r²SCAN predicts that Hf2Zr2C3O (space group C2/m) has a bulk modulus of 232 GPa.

r²SCAN predicts that CaMo5O8 (space group P21/c) has a bulk modulus of 182 GPa.

r²SCAN predicts that magnesium hydroxyfluoride (space group Pnma) has a bulk modulus of 75 GPa.

r²SCAN predicts that Hf3MoZn2 (space group P-3m1) has a bulk modulus of 136 GPa.

r²SCAN gives alpha-gadolinium molybdate a bulk modulus of 76 GPa.

r²SCAN+U gives Mo2Si4O7(PO4)4 (space group P-1) a bulk modulus of 32 GPa.

r²SCAN gives ordered Hg0.8Cd0.2Se (space group I-4m2) a bulk modulus of 50 GPa.

r²SCAN gives TbCr6Ge6 (space group Amm2) a bulk modulus of 83 GPa.

r²SCAN predicts that zinc rhodium oxide spinel has a bulk modulus of 201 GPa.

r²SCAN predicts that Tl2Cr3Te6 (space group C2/m) has a bulk modulus of 32 GPa.

r²SCAN predicts that SrAlGe (space group P-6m2) has a bulk modulus of 52 GPa.

r²SCAN predicts that PaCu4Al2 (space group I4/mmm) has a bulk modulus of 141 GPa.